Relaxed structures from a DFT study of Ruddlesden-Popper Ba3Hf2O7; (001) film at -2% biaxial strain

They can include metastable forms, forms that only their symmetry keeps from distorting, and reference structures, such as a clean host or a free molecule. Many lattices were held, and may come from another functional. Learned potentials proposed many of the starting structures, and made any amorphous part.

A crystal, started in the Ruddlesden–Popper n = 2 structure (Ba3Hf2O7), relaxed in PBEsol while clamped as a (001) film:
{"group": "I4/mmm", "cell": {"a": 4.073, "c": 21.905}, "sites": [["Ba", "2b", 0, 0, 0.5], ["Ba", "4e", 0, 0, 0.3133], ["Hf", "4e", 0, 0, 0.0969], ["O", "2a", 0, 0, 0], ["O", "4e", 0, 0, 0.1926], ["O", "8g", 0, 0.5, 0.0959]]}

A crystal, started in the Ruddlesden–Popper n = 2 structure (Ba3Hf2O7), relaxed in PBEsol while clamped as a (001) film:
{"group": "Ccce", "origin": 2, "cell": {"a": 5.76, "b": 21.984, "c": 5.76}, "sites": [["Ba", "4a", 0, 0.25, 0.25], ["Ba", "8f", 0, 0.0629, 0.25], ["Hf", "8f", 0, 0.1533, 0.75], ["O", "4b", 0, 0.25, 0.75], ["O", "8f", 0, 0.058, 0.75], ["O", "16i", 0.2268, 0.1543, 0.0232]]}

A crystal, started in the Ruddlesden–Popper n = 2 structure (Ba3Hf2O7), relaxed in r2SCAN+rVV10 while clamped as a (001) film:
{"group": "Ccce", "origin": 2, "cell": {"a": 5.766, "b": 22.024, "c": 5.766}, "sites": [["Ba", "4a", 0, 0.25, 0.25], ["Ba", "8f", 0, 0.0631, 0.25], ["Hf", "8f", 0, 0.1535, 0.75], ["O", "4b", 0, 0.25, 0.75], ["O", "8f", 0, 0.0581, 0.75], ["O", "16i", 0.2435, 0.1544, 0.0065]]}

A crystal, started in the Ruddlesden–Popper n = 2 structure (Ba3Hf2O7), relaxed in LDA while clamped as a (001) film:
{"group": "Ccce", "origin": 2, "cell": {"a": 5.715, "b": 21.817, "c": 5.715}, "sites": [["Ba", "4a", 0, 0.25, 0.25], ["Ba", "8f", 0, 0.0627, 0.25], ["Hf", "8f", 0, 0.1533, 0.75], ["O", "4b", 0, 0.25, 0.75], ["O", "8f", 0, 0.0579, 0.75], ["O", "16i", 0.2237, 0.1543, 0.0263]]}
